{"formula": "InGaZnO₄ with an amorphous structure", "case": "O atom (neighbours Ga at 1.89 Å (which has 5 O), In at 2.04 Å (4 O), In at 2.25 Å (6 O); 4.06 Å from the defect) at an O vacancy holding one H (charge 0; as H on metal; the missing O was bonded to 1 In and 3 Zn; nearest metals Zn at 1.7 Å, Zn at 1.9 Å, Zn at 2.6 Å, In at 2.7 Å and Ga at 3.2 Å)", "xc": "r2SCAN", "remark": "not checked against measurements; a learned potential made the glass; this form is never the stable one in HSE06", "¹⁷O isotropic hyperfine coupling constant [MHz]": -50.5, "principal ¹⁷O hyperfine coupling constant of smallest magnitude [MHz]": -26.2, "¹⁷O hyperfine coupling A_yy (intermediate-magnitude principal value) [MHz]": -26.8, "largest-magnitude ¹⁷O A-tensor principal component [MHz]": -98.5}